Calculated properties

| formula | system | functional | remark | transition-state level on the energy profile, with the gas-phase reactant as zero [eV] |
|---|---|---|---|---|
| the reaction CH3CH2I* → CH2CH2I* + H* on Mo(110) precovered with 1.8 CH2CHCHCH2 per nm² | 1.12 nm² cell | rev-vdW-DF2 | this method missed its lab check on clean surfaces' barriers; the layer has a lower arrangement that the search missed; any barrier to entering the layer is left out; the saddle is mainly another motion than the bond's breaking; further bonds break past the saddle | -1.11 |
| SiH3CH3* splitting into CH3* and SiH3* on the (112) facet of tetragonal MoSi2, Si-terminated, with 12.1 O per nm² preadsorbed | 1.24 nm² cell | RPBE//rev-vdW-DF2 | the layer has a lower arrangement that the search missed; the surface itself rearranges; may include a further rebuilding of the surface; only an estimate, as no saddle converged | 1.73 |